Calculated properties

When a (100) film of TiNb2Ga2 (about 14 Å thick (on the ordered crystal's own axes), with In for the outermost Ga) is calculated with SCAN+rVV10, the density of electronic states g(E) within roughly 0.2 eV on either side of the Fermi level is 0.670 states/eV per atom, the spin polarization P close to the Fermi level is -8.53 % and the maximum atom-resolved spin moment is 0.703 Bohr magnetons. When Ni(Ge) (site 1 of 2) in Y₈Ge₅Te (I4̄) (1 in every 10 substituted) is calculated with SCAN (remark: doubtful: it includes the strain energy of another functional's geometry), the substitutional energy is 1.67 eV. When neutral As(Rh) (4-fold site) in SrRh₆SbAs₃ (P6̄m2) (33-atom supercell, referenced to the pure elements) is calculated with MS-B86bl (remark: doubtful: it includes the strain energy of another functional's geometry), the defect formation energy is 2.31 eV. We ran DFT-PBEsol on P substituting for As in BaInAs (Pnma) (12.5% P) and found that its density of electronic states g(E) within roughly 0.4 eV on either side of the Fermi level is 0.205 states/eV per atom. When neutral Va(F) (site 3 of 5) in BaAgF₅ (P1̄) (28-atom supercell, referenced to the pure elements) is calculated with DFT-HSE06 (remark: doubtful: it includes the strain energy of another functional's geometry), the defect formation energy is 1.31 eV. When the (100) surface of ScRu2P2 (I4/mmm) (7.9 Å film) is calculated with DFT-HSE06, the density of electronic states g(E) within roughly 0.2 eV on either side of the Fermi level is 0.350 states/eV per atom. When a neutral C interstitial in RhZn2Ga (P63/mmc) (32-atom cell, from the pure elements) is calculated with DFT-PBEsol (remark: doubtful), the defect formation energy is 1.55 eV. We ran TM on Mo(Si) in MgCu₂SiS₄ (Pmn2₁) (1 in every 4 substituted) (remark: doubtful: it includes the strain energy of another functional's geometry) and found that its substitutional energy is 1.92 eV. We ran DFT-HSE06 on In(Li) in layered LiNbO₂ (1 in every 8 substituted) and found that its theoretical maximum gap around the Fermi energy is 1.838 eV and its theoretical E_LUMO − E_HOMO is 1.838 eV. When In(Na) (6-fold site) in Na₂AuSn₃ (P6₃/mmc) (1 in every 8 substituted) is calculated with r2SCAN+rVV10, the substitutional energy is 1.20 eV. We ran rVV10 on MgPt₂Si₂ (C2/m) and found that its theoretical bandgap energy is 0.00 eV. We ran DFT (LDA) on a neutral Al-on-Ga antisite in a sheet of GaAlSe3 (60-atom cell) and found that its valence band maximum below the vacuum level is 6.33 eV.